Relaxed structures from a DFT study of Be on Ga's site at the Ga core of the 30° Shockley partial in GaSb (F-43m)

They can include metastable forms and reference structures, such as a clean host or a free molecule. Learned potentials proposed many of the starting structures, and made any amorphous part.

The defect in the dipole's cell (BeGa287Sb288, charge -1), relaxed in r2SCAN:
576
Lattice="23.1983 -21.2788 1.0439 21.9976 21.2788 -0.9209 0 0 17.3492" pbc="T T T"
Sb 13.523 10.181 -0.388
Ga 31.068 11.062 -0.312
Sb 18.61 6.64 -0.197
Sb 26.126 6.628 -0.164
Ga 21.124 7.514 -0.162
Ga 28.622 7.504 -0.222
Sb 21.091 10.168 -0.176
Sb 28.586 10.155 -0.226
Ga 23.602 11.04 -0.17
Ga 16.053 11.051 -0.248
Sb 16.076 13.716 -0.219
Ga 26.093 14.58 -0.163
Sb 23.708 3.089 -0.078
Ga 18.675 3.988 -0.126
Ga 26.202 3.978 -0.106
Sb 23.593 13.698 -0.132
Ga 18.603 14.588 -0.144
Sb 18.663 17.248 -0.055
Sb 26.119 17.238 -0.084
Ga 21.186 18.145 -0.027
Sb 14.018 -0.481 0.149
Ga 23.828 0.437 0.051
Ga 16.461 0.452 0.058
Ga 14.034 -3.145 0.305
Ga 29.065 -3.09 0.263
Sb 31.695 -7.501 0.433
Sb 34.231 -3.877 0.433
Ga 11.604 -6.83 0.502
Ga 34.215 -6.564 0.535
Sb 11.625 -4.216 0.509
Sb 9.074 -7.584 0.641
Ga 6.605 -3.136 0.773
Ga 36.78 -3.04 0.929
Sb 6.65 -0.456 0.935
Ga 4.213 0.477 1.047
Sb 44.599 -0.464 1.182
Ga 42.124 0.441 1.247
Sb 4.566 3.12 1.305
Sb 36.937 -0.393 1.407
Ga 7.122 3.988 1.375
Sb 7.181 6.651 1.478
Ga 37.317 4.054 1.622
Sb 37.353 6.693 1.658
Ga 9.719 7.502 1.692
Sb 12.361 3.046 1.831
Sb 34.831 3.22 1.825
Ga 32.356 7.564 1.799
Sb 32.331 10.203 1.831
Ga 12.265 11.097 1.756
Ga 14.868 3.979 1.949
Sb 14.816 6.638 1.863
Sb 29.883 6.638 1.939
Sb 17.321 10.177 1.937
Sb 10.366 -0.676 2.005
Ga 29.945 3.983 2.006
Sb 22.376 6.63 2.02
Ga 17.337 7.518 1.959
Ga 24.88 7.511 2.011
Sb 24.836 10.162 2.012
Ga 19.842 11.047 2
Ga 27.336 11.03 1.956
Sb 19.846 13.707 2.031
Sb 27.327 13.684 1.989
Sb 32.52 -0.435 2.131
Sb 19.944 3.096 2.067
Sb 27.459 3.097 2.07
Ga 22.446 3.979 2.079
Ga 22.361 14.584 2.056
Sb 22.404 17.244 2.138
Ga 24.909 18.144 2.116
Sb 25.131 -0.45 2.211
Ga 20.096 0.448 2.242
Ga 27.622 0.444 2.169
Ga 22.767 -17.269 2.349
Sb 17.609 -0.447 2.288
Ga 12.734 0.438 2.262
Sb 20.264 -18.17 2.382
Sb 22.833 -14.613 2.429
Ga 25.344 -13.725 2.441
Ga 22.829 -6.638 2.439
Sb 22.769 -3.984 2.369
Ga 17.751 -3.101 2.395
Ga 25.272 -3.101 2.373
Ga 17.847 -13.709 2.494
Sb 17.85 -11.059 2.52
Sb 25.369 -11.066 2.472
Ga 20.348 -10.176 2.472
Ga 27.885 -10.185 2.518
Sb 20.327 -7.522 2.455
Sb 27.878 -7.526 2.492
Ga 15.309 -6.662 2.536
Sb 15.271 -4.007 2.482
Sb 30.353 -3.976 2.476
Ga 32.865 -3.053 2.529
Ga 30.394 -6.637 2.574
Ga 10.333 -3.266 2.616
Sb 32.947 -11.096 2.686
Ga 12.84 -10.223 2.663
Sb 12.83 -7.58 2.695
Sb 35.482 -7.502 2.74
Ga 34.811 0.706 2.66
Ga 7.819 -6.719 2.829
Sb 7.838 -4.075 2.888
Ga 38.018 -6.658 2.984
Ga 8.109 0.451 2.995
Sb 38.07 -3.996 3.072
Ga 40.622 -3.133 3.17
Sb 3.051 -0.464 3.221
Ga 0.577 0.448 3.289
Sb 40.892 -0.476 3.401
Ga 38.426 0.391 3.503
Sb 8.432 3.068 3.53
Sb 38.54 3.084 3.733
Ga 36.108 7.558 3.847
Ga 10.999 3.885 3.923
Sb 10.998 6.577 3.893
Ga 33.625 4.171 3.986
Sb 33.587 6.778 3.98
Ga 13.52 7.503 4.006
Sb 13.53 10.182 3.954
Ga 31.073 11.05 4.027
Sb 18.606 6.635 4.145
Ga 28.627 7.523 4.113
Sb 28.576 10.171 4.126
Ga 16.06 11.058 4.102
Sb 16.069 13.725 4.125
Sb 16.153 3.093 4.161
Sb 31.207 3.093 4.158
Ga 18.669 3.981 4.216
Ga 26.201 3.99 4.235
Sb 26.13 6.644 4.188
Ga 21.12 7.518 4.186
Sb 21.098 10.173 4.174
Ga 23.622 11.028 4.224
Sb 23.6 13.693 4.215
Ga 18.598 14.587 4.211
Ga 26.102 14.581 4.182
Ga 31.277 0.413 4.31
Sb 23.713 3.094 4.259
Sb 18.645 17.247 4.299
Sb 26.155 17.245 4.253
Ga 21.169 18.134 4.329
Sb 28.806 -0.451 4.392
Sb 21.394 -0.445 4.397
Ga 16.292 0.449 4.427
Ga 23.88 0.445 4.373
Sb 23.999 -18.165 4.511
Ga 26.52 -17.263 4.526
Ga 21.508 -3.098 4.528
Sb 13.791 -0.476 4.544
Ga 19.023 -17.275 4.571
Sb 19.083 -14.616 4.644
Sb 26.595 -14.605 4.614
Ga 21.583 -13.725 4.607
Sb 21.598 -11.067 4.638
Ga 24.104 -10.182 4.637
Sb 24.088 -7.526 4.618
Ga 19.073 -6.642 4.626
Ga 26.599 -6.648 4.645
Sb 19.017 -3.989 4.561
Sb 26.543 -3.993 4.566
Ga 14.005 -3.126 4.646
Ga 29.05 -3.096 4.607
Ga 29.119 -13.725 4.68
Sb 29.158 -11.06 4.702
Ga 16.601 -10.182 4.701
Sb 16.58 -7.532 4.69
Sb 14.115 -11.087 4.796
Ga 31.685 -10.178 4.825
Sb 31.7 -7.5 4.769
Ga 11.539 -6.655 4.849
Sb 34.249 -3.88 4.768
Ga 34.223 -6.566 4.869
Sb 11.519 -3.984 4.863
Sb 9.065 -7.579 4.982
Ga 6.663 -3.149 5.106
Ga 36.821 -3.083 5.246
Sb 6.915 -0.481 5.212
Ga 34.901 0.7 5.174
Ga 4.415 0.449 5.339
Sb 44.514 -0.471 5.558
Ga 42.038 0.442 5.636
Sb 4.594 3.108 5.632
Sb 37.184 -0.464 5.689
Ga 7.136 3.98 5.694
Sb 7.192 6.645 5.803
Ga 37.344 4.059 5.918
Sb 37.363 6.697 5.992
Ga 9.725 7.501 6.022
Sb 34.874 3.198 6.074
Ga 12.262 11.099 6.091
Sb 12.322 3.028 6.188
Sb 14.805 6.623 6.206
Ga 32.347 7.575 6.183
Sb 32.332 10.211 6.188
Ga 14.849 3.957 6.294
Ga 29.936 3.99 6.304
Sb 29.874 6.643 6.278
Ga 17.329 7.513 6.299
Ga 24.873 7.571 6.347
Sb 17.338 10.172 6.277
Ga 27.274 11.013 6.301
Sb 27.316 13.67 6.341
Sb 32.747 -0.377 6.411
Sb 19.952 3.099 6.403
Sb 27.453 3.095 6.408
Ga 22.451 3.99 6.415
Sb 22.385 6.639 6.361
Ga 19.873 11.027 6.378
Sb 19.862 13.692 6.364
Ga 22.388 14.558 6.43
Ga 24.916 18.147 6.442
Ga 20.124 0.451 6.538
Sb 24.762 10.213 6.472
Sb 22.418 17.224 6.47
Sb 17.644 -0.451 6.559
Sb 25.095 -0.453 6.577
Ga 27.573 0.443 6.55
Sb 20.249 -18.169 6.725
Ga 22.756 -17.267 6.692
Sb 22.766 -3.986 6.712
Ga 17.754 -3.103 6.719
Ga 25.267 -3.104 6.714
Sb 22.827 -14.61 6.769
Ga 17.854 -13.706 6.827
Ga 25.337 -13.717 6.781
Sb 25.369 -11.058 6.809
Ga 20.35 -10.175 6.813
Sb 20.325 -7.521 6.799
Sb 27.887 -7.515 6.829
Ga 22.826 -6.64 6.781
Sb 15.274 -4.011 6.802
Sb 30.377 -3.955 6.807
Ga 12.566 0.422 6.763
Sb 17.853 -11.056 6.861
Ga 27.887 -10.176 6.859
Ga 15.316 -6.665 6.861
Ga 30.408 -6.621 6.907
Ga 32.893 -3.014 6.851
Sb 32.947 -11.097 7.02
Ga 12.841 -10.226 6.963
Sb 12.835 -7.585 6.959
Sb 35.477 -7.5 7.081
Ga 10.3 -3.263 7.142
Ga 7.803 -6.734 7.174
Ga 38.01 -6.654 7.336
Sb 7.813 -4.092 7.262
Sb 38.05 -3.988 7.439
Ga 40.596 -3.122 7.521
Sb 3.107 -0.459 7.482
Ga 7.934 0.474 7.502
Ga 0.632 0.451 7.565
Sb 10.289 -0.669 7.752
Sb 40.769 -0.456 7.797
Ga 38.284 0.481 7.942
Sb 8.392 3.088 7.887
Sb 38.512 3.141 8.085
Sb 10.986 6.583 8.235
Ga 36.106 7.564 8.181
Ga 10.976 3.896 8.272
Ga 33.64 4.009 8.297
Sb 33.622 6.666 8.304
Ga 13.513 7.504 8.343
Sb 13.524 10.182 8.286
Sb 28.574 10.162 8.449
Ga 16.056 11.049 8.426
Ga 31.057 11.061 8.362
Sb 16.178 3.097 8.496
Sb 31.173 3.123 8.483
Ga 18.681 4.004 8.548
Sb 26.116 6.637 8.511
Sb 18.628 6.657 8.478
Ga 28.61 7.512 8.453
Ga 21.13 7.578 8.512
Sb 21.252 10.224 8.5
Be 23.594 11.043 8.506
Sb 23.594 13.526 8.542
Sb 16.08 13.715 8.455
Ga 18.611 14.583 8.531
Ga 26.033 14.551 8.512
Ga 31.405 0.48 8.554
Sb 23.709 3.091 8.596
Ga 26.2 3.989 8.569
Sb 18.665 17.245 8.62
Sb 26.11 17.215 8.591
Ga 21.19 18.143 8.649
Sb 21.34 -0.446 8.747
Sb 28.911 -0.442 8.689
Ga 23.828 0.44 8.726
Ga 16.463 0.458 8.732
Sb 24.011 -18.164 8.839
Sb 14.02 -0.479 8.823
Ga 19.019 -17.27 8.916
Ga 26.531 -17.265 8.851
Sb 26.601 -14.607 8.941
Ga 21.58 -13.723 8.948
Sb 19.002 -3.986 8.901
Sb 26.554 -3.983 8.901
Ga 21.495 -3.098 8.867
Ga 29.065 -3.092 8.938
Sb 19.079 -14.611 8.985
Ga 29.127 -13.735 9.01
Sb 21.602 -11.065 8.976
Sb 29.159 -11.067 9.037
Ga 16.589 -10.186 9.039
Ga 24.108 -10.179 8.976
Sb 16.564 -7.533 9.031
Sb 24.096 -7.522 8.954
Ga 19.058 -6.641 8.966
Ga 26.607 -6.64 8.981
Ga 14.034 -3.143 8.979
Sb 14.091 -11.065 9.133
Sb 31.694 -7.501 9.107
Sb 34.23 -3.877 9.108
Ga 31.684 -10.18 9.161
Ga 11.602 -6.83 9.176
Ga 34.214 -6.564 9.209
Sb 11.626 -4.215 9.184
Sb 9.073 -7.584 9.316
Ga 6.593 -3.147 9.448
Ga 36.779 -3.039 9.604
Sb 6.646 -0.463 9.61
Ga 4.213 0.477 9.722
Sb 44.599 -0.466 9.857
Ga 42.125 0.441 9.921
Sb 4.566 3.119 9.98
Ga 7.121 3.989 10.05
Sb 36.937 -0.392 10.081
Sb 7.181 6.651 10.153
Ga 37.317 4.054 10.297
Sb 37.353 6.693 10.333
Ga 9.718 7.502 10.366
Ga 12.262 11.097 10.427
Sb 12.362 3.046 10.505
Sb 34.831 3.22 10.5
Sb 14.818 6.639 10.536
Ga 32.354 7.564 10.473
Sb 24.759 10.213 10.529
Sb 32.333 10.203 10.5
Ga 14.869 3.98 10.622
Sb 29.88 6.639 10.609
Ga 17.338 7.523 10.626
Sb 17.34 10.18 10.601
Ga 19.873 11.035 10.615
Ga 27.276 11.018 10.617
Sb 27.322 13.676 10.65
Sb 10.366 -0.676 10.679
Sb 19.946 3.099 10.74
Sb 27.46 3.095 10.738
Ga 29.945 3.985 10.679
Sb 22.382 6.638 10.679
Ga 24.871 7.572 10.671
Sb 19.859 13.698 10.701
Ga 22.385 14.559 10.67
Sb 32.52 -0.435 10.806
Ga 27.622 0.442 10.842
Ga 22.446 3.989 10.75
Sb 22.409 17.224 10.803
Ga 24.906 18.141 10.782
Sb 25.131 -0.45 10.884
Ga 12.733 0.438 10.936
Ga 20.097 0.451 10.915
Ga 22.767 -17.268 11.023
Sb 22.769 -3.984 11.044
Ga 25.272 -3.101 11.048
Sb 17.61 -0.446 10.962
Sb 20.264 -18.17 11.057
Sb 22.833 -14.612 11.104
Ga 25.344 -13.725 11.115
Sb 25.368 -11.066 11.147
Ga 20.349 -10.176 11.147
Sb 20.327 -7.522 11.13
Ga 22.829 -6.638 11.114
Ga 17.752 -3.099 11.069
Ga 17.847 -13.709 11.169
Sb 17.851 -11.059 11.195
Ga 27.884 -10.185 11.193
Sb 27.877 -7.526 11.167
Ga 15.309 -6.662 11.21
Ga 30.394 -6.637 11.249
Sb 15.271 -4.006 11.156
Sb 30.353 -3.977 11.151
Ga 32.864 -3.052 11.204
Ga 12.841 -10.223 11.336
Ga 10.331 -3.266 11.289
Ga 34.811 0.706 11.334
Sb 32.945 -11.096 11.359
Sb 12.831 -7.58 11.368
Sb 35.482 -7.501 11.414
Ga 7.81 -6.722 11.501
Sb 7.837 -4.077 11.561
Ga 38.019 -6.658 11.655
Sb 38.07 -3.995 11.745
Ga 8.107 0.449 11.667
Ga 40.621 -3.133 11.84
Sb 3.051 -0.466 11.894
Ga 0.579 0.45 11.96
Sb 40.891 -0.476 12.075
Ga 38.426 0.391 12.178
Sb 8.432 3.066 12.203
Sb 38.54 3.084 12.408
Ga 36.108 7.558 12.521
Ga 10.998 3.885 12.596
Sb 10.998 6.576 12.567
Sb 13.529 10.182 12.622
Ga 33.625 4.171 12.66
Sb 33.586 6.778 12.653
Ga 13.52 7.503 12.678
Ga 31.072 11.05 12.69
Sb 16.153 3.093 12.835
Sb 31.207 3.093 12.831
Sb 18.606 6.636 12.813
Sb 26.13 6.644 12.829
Ga 21.12 7.519 12.841
Ga 28.627 7.522 12.785
Sb 21.098 10.173 12.822
Sb 28.574 10.17 12.767
Ga 23.622 11.029 12.784
Ga 16.059 11.058 12.755
Sb 16.069 13.725 12.796
Ga 26.101 14.581 12.837
Sb 23.713 3.094 12.928
Ga 18.669 3.981 12.888
Ga 26.201 3.99 12.898
Sb 23.6 13.693 12.864
Ga 18.599 14.587 12.865
Sb 26.155 17.244 12.921
Ga 23.88 0.444 13.046
Ga 31.277 0.412 12.984
Sb 18.645 17.247 12.97
Ga 21.169 18.135 12.983
Sb 28.806 -0.452 13.066
Sb 21.394 -0.446 13.069
Ga 16.292 0.449 13.101
Sb 23.999 -18.164 13.185
Ga 19.023 -17.274 13.245
Ga 26.52 -17.262 13.201
Sb 19.017 -3.989 13.235
Sb 26.543 -3.993 13.24
Ga 21.508 -3.098 13.202
Sb 13.791 -0.476 13.218
Sb 19.083 -14.616 13.319
Sb 26.595 -14.605 13.288
Ga 21.582 -13.725 13.282
Sb 21.598 -11.066 13.313
Ga 24.104 -10.182 13.312
Sb 24.088 -7.526 13.292
Ga 19.073 -6.642 13.3
Ga 26.599 -6.648 13.32
Ga 14.005 -3.126 13.32
Ga 29.05 -3.096 13.282
Ga 29.119 -13.724 13.354
Sb 29.158 -11.059 13.377
Ga 16.601 -10.182 13.375
Sb 16.58 -7.532 13.364
Sb 31.7 -7.5 13.443
Sb 34.249 -3.88 13.442
Sb 14.115 -11.087 13.47
Ga 31.685 -10.177 13.5
Ga 11.539 -6.655 13.522
Ga 34.223 -6.566 13.542
Sb 11.519 -3.983 13.535
Sb 9.065 -7.579 13.65
Ga 6.663 -3.149 13.777
Ga 34.9 0.7 13.848
Ga 36.821 -3.083 13.919
Sb 6.915 -0.481 13.886
Ga 4.415 0.449 14.011
Sb 44.514 -0.47 14.226
Ga 42.038 0.442 14.308
Sb 4.595 3.108 14.306
Sb 37.184 -0.464 14.364
Ga 7.137 3.98 14.367
Sb 7.192 6.646 14.477
Ga 37.344 4.059 14.593
Sb 34.874 3.198 14.749
Sb 37.362 6.697 14.666
Ga 9.725 7.501 14.696
Ga 12.265 11.099 14.762
Sb 12.322 3.027 14.862
Sb 14.803 6.621 14.879
Sb 29.875 6.642 14.948
Ga 32.348 7.575 14.857
Sb 17.317 10.169 14.941
Sb 32.328 10.211 14.856
Ga 14.848 3.955 14.967
Ga 29.936 3.988 14.978
Sb 22.379 6.63 15.021
Ga 17.327 7.508 14.966
Ga 24.882 7.509 15.009
Sb 24.835 10.16 14.987
Ga 19.841 11.041 14.991
Ga 27.334 11.026 14.961
Sb 19.851 13.7 15.033
Sb 27.321 13.678 15
Ga 22.365 14.582 15.044
Sb 32.747 -0.377 15.086
Sb 19.95 3.096 15.075
Sb 27.451 3.097 15.076
Ga 22.451 3.979 15.087
Sb 22.414 17.243 15.134
Ga 24.92 18.149 15.108
Sb 17.644 -0.452 15.232
Ga 20.123 0.448 15.212
Ga 27.572 0.443 15.223
Sb 25.095 -0.453 15.251
Sb 20.249 -18.169 15.4
Ga 22.756 -17.267 15.366
Sb 22.827 -14.609 15.444
Sb 22.765 -3.986 15.387
Ga 17.754 -3.105 15.393
Ga 25.267 -3.104 15.388
Ga 12.566 0.422 15.437
Ga 17.854 -13.706 15.501
Ga 25.337 -13.717 15.455
Sb 17.852 -11.056 15.536
Sb 25.37 -11.058 15.484
Ga 20.349 -10.175 15.488
Ga 27.888 -10.176 15.534
Sb 20.325 -7.522 15.474
Sb 27.888 -7.515 15.503
Ga 15.315 -6.666 15.535
Ga 22.826 -6.64 15.456
Sb 15.274 -4.012 15.476
Sb 30.377 -3.954 15.482
Ga 32.894 -3.014 15.526
Ga 12.839 -10.226 15.636
Sb 12.834 -7.585 15.633
Ga 30.408 -6.62 15.582
Sb 32.949 -11.097 15.694
Sb 35.477 -7.5 15.755
Ga 7.813 -6.731 15.845
Ga 10.303 -3.262 15.815
Sb 7.814 -4.089 15.935
Ga 38.011 -6.653 16.006
Sb 38.05 -3.988 16.113
Ga 40.596 -3.121 16.191
Sb 3.108 -0.457 16.155
Ga 0.631 0.45 16.236
Ga 7.936 0.477 16.174
Sb 10.289 -0.669 16.428
Sb 40.77 -0.456 16.471
Ga 38.284 0.48 16.617
Sb 8.393 3.09 16.56
Sb 38.512 3.14 16.76
Ga 10.977 3.897 16.946
Sb 10.987 6.583 16.909
Ga 36.106 7.564 16.856
Ga 33.639 4.009 16.971
Sb 33.622 6.666 16.979
Ga 13.513 7.503 17.017
Ga 31.404 0.48 17.229
Sb 16.171 3.09 17.171
Sb 31.173 3.122 17.158
Sb 21.339 -0.448 17.421
Sb 28.91 -0.44 17.363
Sb 24.011 -18.165 17.513
Ga 26.531 -17.265 17.525
Ga 21.495 -3.099 17.541
Ga 19.019 -17.27 17.59
Sb 26.601 -14.607 17.616
Ga 21.58 -13.723 17.622
Sb 24.096 -7.522 17.629
Ga 19.058 -6.641 17.64
Sb 19.001 -3.987 17.575
Sb 26.554 -3.983 17.575
Sb 19.078 -14.612 17.659
Ga 29.127 -13.735 17.684
Sb 21.602 -11.065 17.651
Sb 29.161 -11.067 17.711
Ga 16.586 -10.186 17.713
Ga 24.108 -10.179 17.651
Sb 16.563 -7.533 17.705
Ga 26.607 -6.64 17.655
Sb 14.088 -11.065 17.807
Ga 31.686 -10.18 17.835
